{"compound": "bixbyite indium sesquioxide", "space_group": "No. 206", "system": "Sn incorporated on the In sublattice complexed with a vacant In site, first In site 6-coordinate by O, mean 2.18 Å, second In site 6-coordinate by O, mean 2.19 Å, spin-only moments 1 μB (charge +1) and 0 μB (charge 0)", "method": "HISS + one-dimensional multiphonon theory with HSE06 coupling", "remark": "one charge is never the lowest (negative U); the host also self-traps holes; such values missed their lab check badly, and real capture can be far faster", "direct nonradiative multiphonon hole capture cross section at T = 300 K, initial charge state 0 [cm²]": 2.3e-16}
{"compound": "wurtzite gallium mononitride", "space_group": "No. 186", "system": "Be incorporated on the Ga sublattice complexed with P incorporated on the N sublattice, charge +1, atom: N with 1 Be at 1.73 Å, 1 P at 1.89 Å and 2 Ga at 2.04 to 2.05 Å, 1.7 Å from the defect", "method": "PBEsol ΔSCF on r2SCAN geometries", "remark": "such values missed their lab check", "N 1s binding energy shift with respect to the pristine bulk [eV]": 0.95}
{"compound": "elementary step Al(Me-amd)(CH3)2* → Al(CH3)2* + Me-amd* on the Al/Ru-terminated RuAl (110) facet", "system": "Me-amd: N,N'-dimethylacetamidinate", "method": "optB88-vdW//rev-vdW-DF2", "remark": "this method puts whole depositions too far uphill", "reaction energy for separately adsorbed reactants and products [eV]": -0.07}
{"compound": "aqueous conversion of [Fe(C10H12N2O8)(OH)]²⁻ (distorted pentagonal bipyramidal, sextet, ligand bound by 2 amine N and 4 carboxyl O) to [Fe(C10H12N2O8)(OH)]²⁻ (octahedral, sextet, ligand bound by 2 amine N and 3 carboxyl O)", "system": "ligand, in any protonation state: ethylenediaminetetraacetate", "method": "PBE0-D3(BJ)/SMD//B3LYP-D4 with no outer waters", "remark": "not checked against measurements", "standard Gibbs energy change at 25 °C [kJ/mol]": -10.7}
{"compound": "anatase cell of 16 TiO2 units with 4 of its Ti sites occupied by V and 1 left vacant", "system": "most stable of the configurations tested, unstressed, C2 space group, axes in the ideal anatase setting with a ≤ b", "method": "DFT-PBEsol", "remark": "not checked against measurements", "cell length a [angstrom]": 3.765, "unit-cell edge length b [angstrom]": 3.765, "c-axis length [angstrom]": 9.405, "Vf.u. [Å³]": 33.33, "maximum deviation from 90° of the angles between lattice vectors [°]": 0.4}
{"compound": "low-cristobalite SiO2(101) (single-silanol coverage: 4.9 nm⁻²)", "system": "band of the O-H stretch of hydrogen-bonded OH bonded to Hf and Si (one mode per cell) at the reacting site before the step O-HfBr3* + H2O → O-HfBr2(OH)* + HBr (earlier: HfBr4 binds at O-H and loses Br as HBr), cell area 1.6 nm²", "method": "rev-vdW-DF2", "average length of the bonds undergoing the stretching vibration [angstrom]": 0.991}
{"compound": "Ta substituted for one N atom 0.8 Å below the N-terminated ε-TaN(10-11) surface", "system": "Ta shifts off the site during geometry optimization", "method": "rev-vdW-DF2", "remark": "this method missed its lab check on pure metals; reference state: metastable, as a structure with a displaced host atom lies over 1 eV lower", "seg. energy (ref. like site at depth 4.8 Å, negative favors this site) [eV]": -7.06}
{"compound": "non-crystalline Ga-Zn oxide of metal composition Ga:Zn = 1:2", "system": "Ga atom (with a share of the trapped electrons; neighbours O at 1.88, 1.90 and 1.91 Å; nearest metal Zn at 2.42 Å; 4.68 Å from the defect) at interstitial H (charge -1; as a hydroxyl; nearest metals Ga at 2.5 Å, Zn at 2.6 Å, Zn at 2.7 Å, Zn at 2.8 Å and Ga at 2.8 Å)", "method": "DFT-r2SCAN", "remark": "not checked against measurements; a learned potential made the glass; metals trap two of the electrons, and in HSE06 such forms are almost never as stable as charge +1; without the cell's charged background, about 0.2 eV higher per unit of positive charge; with the core hole its sign may differ", "initial-state Ga 1s core-level binding energy shift relative to the Ga average in the defect-free film [eV]": -0.06, "defect-induced initial-state shift in the Ga 1s binding energy of the same atom [eV]": -0.35}
{"compound": "baddeleyite-type hafnium dioxide", "system": "Ba incorporated on the Hf sublattice complexed with a vacant O site, charge -3, spin 1/2, on the O site with 3 Hf at a mean 2.08 Å, about C1 symmetry, nucleus: O with 3 Hf at 2.06 to 2.11 Å, 3.69 Å from the atom with the most spin", "method": "DFT-HSE06", "p contribution to the site's PAW-sphere spin magnetisation [electrons]": 0.018}
{"compound": "Ge-substituted cubic BN (F-43m) ([Ge] = 1.3×10²¹ cm⁻³, 1.56% of N sites)", "system": "ordered doping, neutral 3m-symmetry centers, lattice parameters constrained to undoped r2SCAN values, excluding spin-orbit coupling", "method": "DFT-r2SCAN", "remark": "not checked against measurements; another form is close in energy, and other methods may prefer it", "net magnetisation per impurity atom [Bohr magnetons]": 1, "μ(Ge) [Bohr magnetons]": 0.29, "magnetic moment on the atoms neighboring Ge [Bohr magnetons]": 0.28}
{"compound": "beta-gallia", "system": "Ca incorporated on the Ga sublattice complexed with a vacant O site, lowest-energy structure taken separately for each charge", "method": "DFT-HSE06", "remark": "not checked against measurements", "formation energy relative to the unstrained crystal at -1.5% hydrostatic volume strain, charge -1, Fermi energy at the valence band edge [meV]": 109, "formation energy relative to the unstrained crystal at +1.5% hydrostatic volume strain, charge -1, Fermi energy at the valence band edge [meV]": -118, "E_form(ε_biax = -2%) − E_form(ε_biax = 0), (001) plane, q = -1, EF = EV [meV]": 96, "E_form(ε_biax = +2%) − E_form(ε_biax = 0), (001) plane, q = -1, EF = EV [meV]": -282, "strain-induced shift in formation energy for charge state q = -1 with EF at the valence band maximum, uniaxial stress along [100], ε = -1% [meV]": 49, "strain-induced shift in formation energy for charge state q = -1 with EF at the valence band maximum, uniaxial stress along [100], ε = +1% [meV]": -54}
{"compound": "single ruthenium adatom on the (111) surface of iridium with quarter-monolayer carbon coverage", "method": "transition-state theory on RPBE", "remark": "not checked against measurements; the added element's arrangement is assumed; the prefactor is assumed, and may be tenfold off", "adatom hop rate per path along the easy diffusion direction at 25 °C [s⁻¹]": 4.9e-12, "adatom hop rate per path along the easy diffusion direction at 100 °C [s⁻¹]": 4.3e-07, "adatom hop rate per path along the easy diffusion direction at 250 °C [s⁻¹]": 0.20, "adatom hop rate per path along the easy diffusion direction at 400 °C [s⁻¹]": 300}
{"compound": "(2×1) Ge(100) with one hydrogen atom chemisorbed on each atom of the surface dimers", "system": "etch step (*Ge)2(*GeH)Ge• + CHF3(g) → (*Ge)2(*GeH)GeF + CHF2(g) (the dangling bond taking F from CHF3), 1.28 nm² surface cell", "method": "HSE06-D3(BJ)//r2SCAN+rVV10 with a ωB97M-V cluster correction", "remark": "r2SCAN+rVV10 missed its lab check on barriers; semilocal DFT tends to lower or remove radicals' barriers", "Ea (from the adsorbed state) [eV]": 1.88, "TS energy relative to isolated reactants [eV]": 1.70, "reverse activation energy relative to the adsorbed products [eV]": 1.17, "overall reaction barrier, taken as the greatest climb from any state to a later one on the energy profile including desorption [eV]": 1.88}
{"compound": "YF3(010) surface", "system": "ligand transfer F* + HCl → Cl* + HF, which hands Cl to a top Y atom (originally bonded to 8 F), 1.66 nm² surface cell", "method": "HSE06-D3(BJ)//r2SCAN+rVV10", "remark": "r2SCAN+rVV10 missed its lab check on barriers; a lower path may exist; a more strongly bound state lies off this path", "effective barrier including desorption, defined as the largest rise from any state to a later state [eV]": 0.49}
{"compound": "hcp Ru Σ7 (21-30)[0001] symmetrical tilt grain boundary with Ga impurity", "system": "0.61 nm² per solute atom", "method": "DFT-r2SCAN", "remark": "only its sign was checked against measurements; the host has moments that may be an artifact", "ΔW_sep per solute atom (Rice-Wang), solute at the most stable site of either fracture surface, negative for embrittlement [eV]": -1.08, "Δ(2γ_int), solute at its most stable site on either fracture surface [J m-2]": -0.28}
{"compound": "EtOH adsorbed on InP(100)-(2×2), ending in P dimers with one H each", "system": "molecular adsorption, coverage 0.72 nm⁻²", "method": "rev-vdW-DF2//r2SCAN+rVV10", "remark": "not checked against measurements", "E_ads (negative for stable adsorption) [eV]": -0.50}
{"compound": "amorphous In-Ga-Zn-O (In:Ga:Zn = 10:1:1)", "system": "In atom (bonded to 6 O; to 7 O without the defect; 2.38 Å from the defect) at an O vacancy (charge +2; the missing O was bonded to 2 In and 1 Ga; nearest metals Ga at 1.3 Å, In at 2.4 Å, In at 2.5 Å, Zn at 2.9 Å and In at 3.3 Å)", "method": "LAK on r2SCAN geometries", "remark": "such values missed their lab check, which had only other elements; a learned potential made the glass; includes a lasting rearrangement of the glass", "¹¹⁵In quadrupolar coupling constant C_Q [MHz]": 171}
{"compound": "wurtzite AlN", "space_group": "P63mc", "system": "Sc on Al's site next to Y on Al's site, in its lowest form at each charge", "method": "DFT-r2SCAN", "remark": "not checked against measurements", "relaxation volume of the defect with charge 0 [Å³]": 19.4, "slope of the defect formation energy versus biaxial strain in the (001) plane (tensile positive) for charge state 0 [meV/%]": -498, "rate of change of the formation energy with uniaxial-stress tensile strain along [100], q = 0, lowest value over orientations [meV/%]": -181, "highest slope of formation energy vs. tensile strain among defect orientations, uniaxial stress along [100], charge 0 [meV/%]": -176}
{"compound": "Ge dangling bond (backed by two Ge and one O) with added O near the interface of GeO2 on Ge(001)", "system": "0.8 Å from interface 1 on the Ge side", "method": "TASK", "remark": "one site in one model; one charge is only metastable; a lower structure may be missing; the passivant also bonds to other atoms; includes a wider rearrangement of the stack; its depth differs with its charge; the same calculation in HSE06 missed its lab check", "E(+1/-1) − EV, with EV of Ge [eV]": -0.09, "E(0/-1) − EV, with EV of Ge [eV]": -0.18}
{"compound": "ordinary Al–O bond near the interface between the Al2O3 film and the GaN(0001) surface", "system": "1.1 Å into the amorphous Al2O3 from interface 2, the N face, (000-1), of GaN against Al2O3, total charge 0, reaction: among the atoms of Al-O + HF, a step that breaks Al-O and O-H and forms Al-O and O-H", "method": "DFT-HSE06", "remark": "one path at one site in one model; a more direct path may be much lower; not checked against measurements", "ETS − E(site⁰) − E(HF, gas) [eV]": 2.45}
{"compound": "amorphous In-Ga-Zn-O (In:Ga:Zn = 1:4:1)", "system": "O atom (bonded to 1 In and 2 Ga; 2.87 Å from the defect) at an O vacancy (charge +2; the missing O was bonded to 3 Ga; nearest metals Ga at 2.4 Å, Ga at 2.8 Å, Ga at 2.9 Å, Ga at 3.2 Å and Ga at 3.3 Å)", "method": "DFT-r2SCAN", "remark": "not checked against measurements; a learned potential made the glass; includes a lasting rearrangement of the glass; without the cell's charged background, about 0.2 eV higher per unit of positive charge; with the core hole its sign may differ", "initial-state O 1s core-level binding energy shift relative to the O average in the defect-free film [eV]": -0.20, "defect-induced initial-state shift in the O 1s binding energy of the same atom [eV]": 0.21}
{"compound": "non-crystalline Ga-Zn oxide of metal composition Ga:Zn = 5:1", "system": "Zn atom (bonded to 4 O; 2.54 Å from the defect) at an O vacancy (charge 0; the missing O was bonded to 2 Ga and 1 Zn; nearest metals Ga at 1.2 Å, Ga at 1.6 Å, Zn at 2.5 Å, Ga at 3.1 Å and Ga at 3.3 Å)", "method": "DFT-r2SCAN", "remark": "not checked against measurements; a learned potential made the glass; with the core hole its sign may differ", "initial-state Zn 1s core-level binding energy shift relative to the Zn average in the defect-free film [eV]": -0.03, "defect-induced initial-state shift in the Zn 1s binding energy of the same atom [eV]": 0.36}
{"compound": "α-Al2O3", "space_group": "R-3c", "system": "Ga on Al's site next to N on O's site, charge +4, C1 symmetry, local vibrational mode: the 2nd highest of 2, an asymmetric O-N-O stretch", "method": "DFT-r2SCAN", "mode kinetic energy fraction on the defect N": 0.46, "mode kinetic energy fraction on O at 1.39 Å from the defect's N": 0.23, "mode kinetic energy fraction on O at 1.37 Å from the defect's N": 0.06, "mode kinetic energy fraction on Al at 2.23 Å from the defect's N": 0.02, "angle of the mode eigenvector to the crystallographic c axis at the defect's nitrogen atom [°]": 67}
{"compound": "clean Au(111)", "system": "ordered monolayer of the alcohol C12H26O (R-OH → RO* + ½ H2, R = dodecyl), grafting density 5.49 molecules/nm², 2 per simulation cell", "method": "BEEF-vdW on rev-vdW-DF2 geometries", "remark": "this kind of calculation missed its lab check; such changes were mostly too negative; without the herringbone reconstruction", "WF shift vs. uncoated substrate [eV]": -0.50}
{"compound": "acidic hydrolysis of the Si-Si bond of SiH2(OH)-SiH3 (Si cluster model) by H3O⁺(aq)", "system": "3 more waters included explicitly, 1 mol dm⁻³ etchant, proceeds directly with no adduct", "method": "r2SCAN-D4/SMD//B3LYP-D4", "remark": "this method missed its lab check; probably too high, as the hydronium must stay beside the bond", "maximum Gibbs energy rise from the reactants or any minimum to a later transition state at 25 °C [kJ/mol]": 148.8, "lg(k/s⁻¹) per bond from Eyring theory at 25 °C and c(etchant) = 1 mol/L": -13.3}
{"compound": "a regular Si atom (as a self-trapping site) near the interface of SiO2 on Si(001) (model 3)", "system": "3.4 Å into the amorphous SiO2 from interface 2, at a site bonded to 4 O", "method": "DFT-HSE06", "remark": "one site in one model; shallow levels aren't counted", "charge state stable for all Fermi levels in the Si band gap [e]": 0.00}
{"compound": "Al(C2H5)2Cl(ads) on NiAl(100) with Al termination", "method": "r2SCAN+rVV10//rev-vdW-DF2", "remark": "the same calculation in rev-vdW-DF2 missed its lab check; some starts fell apart, so it may be short-lived", "adsorption energy (negative values indicate binding) [eV]": -2.27, "formation energy referenced to solid Al and gas-phase CH4, HCl and H2 [eV]": -0.26}
{"compound": "the reaction Ti(CH3)Cl3* + H* → Ti(CH3)Cl2* + HCl* on Si-terminated C54-TiSi2(111) precovered with 17.6 H per nm²", "system": "1.36 nm² cell", "method": "harmonic transition-state theory on r2SCAN+rVV10//rev-vdW-DF2", "remark": "the same calculation in rev-vdW-DF2 missed its lab check on clean surfaces' barriers; the surface itself rearranges; the layer rearranges into a higher form than its reference, and a lower one may exist; it may split as it lands; the layer has a lower arrangement that the search missed; the barrier may be far too high, as the path may not begin at the reactant's lowest pose; the search may have missed a lower arrangement of the layer; may include a further rebuilding of the surface; may be too fast, as any rise to the separated fragments isn't counted", "lg(kf/s⁻¹) at 200 °C, site-normalised, unit coverages": -19.7, "lg(kf/s⁻¹) at 300 °C, site-normalised, unit coverages": -13.7, "lg(kf/s⁻¹) at 400 °C, site-normalised, unit coverages": -9.5}
{"compound": "initially bare Si(111)-(2×2) adatom–rest-atom surface after adsorption of 5.9 HF per nm²", "system": "reaction HF(g) → HF(surface, split or whole), 1.53 nm² surface cell", "method": "r2SCAN+rVV10", "remark": "this method missed its lab check on metals; a rebuilt layer, which a real surface needn't reach", "mean reaction energy between zero coverage and this coverage [eV]": -2.80, "ΔEr averaged over the coverage interval starting at 3.9 nm⁻² and ending at this coverage [eV]": -2.65}
{"compound": "non-crystalline In-Zn oxide of metal composition In:Zn = 1:2", "system": "In atom (bonded to 6 O at 2.05 to 2.48 Å), pristine structure from quench run 7", "method": "LAK on r2SCAN geometries", "remark": "such values missed their lab check, which had only other elements; a learned potential made the glass", "¹¹⁵In quadrupolar coupling constant C_Q [MHz]": -275}
{"compound": "reaction TiCpCl3* → Ti(cyclo[CCHCHCHCH])Cl3* + H* on Al-terminated γ-TiAl(110) precovered with 5.8 C2H5 per nm²", "system": "surface cell area 1.37 nm²", "method": "rev-vdW-DF2", "remark": "this method missed its lab check on clean surfaces' barriers; the surface itself rearranges; may include a further rebuilding of the surface; it binds differently on the clean surface", "transition-state destabilisation relative to the clean surface, both energies referenced to the gas (positive = less stable) [eV]": 2.07}
{"compound": "orthorhombic Pca2₁ Hf0.5Zr0.5O2", "system": "epitaxial constraint: polar phase (101), biaxial strain 0%, orientation of lowest energy for this phase, 1 SQS, Hf16Zr16O64", "method": "DFT (LDA)", "remark": "not checked against measurements", "energy relative to the polar orthorhombic Pca2_1 film [meV per formula unit]": 0.0}